Calculations on ordered Ta0.5Nb0.5P (space group Pc, No. 7) with PET-OMAD-S (machine-learned potential) yield a bulk modulus K of 189 GPa.
With PBEsol, we obtain for B2NP (space group P-4m2) (+0.5% uniaxial strain along [001]) a bulk modulus K of 229 GPa.
Calculations on half-Heusler LuNiSb (space group F-43m) with PBEsol yield a bulk modulus K of 107 GPa.
With PET-OMAD-S (machine-learned potential), we obtain for InB3N4 (space group P-43m, No. 215) a bulk modulus K of 270 GPa.
With PBEsol, we obtain for CuAu-ordered Ga0.5Al0.5N (biaxial ε_∥ = -1%, (001) plane) a bulk modulus K of 203 GPa.
Calculations on Mo2RhAl5 (space group P4/mmm, No. 123) with PBEsol yield a bulk modulus K of 161 GPa.
Calculations on rock salt ScAs (space group Fm-3m, No. 225) with CHGNet 0.3.0 (machine-learned potential) yield a bulk modulus K of 78 GPa.
With PET-MAD-S 1.6 (machine-learned potential), we obtain for vacancy-ordered double perovskite Rb2PtCl6 a bulk modulus K of 13 GPa.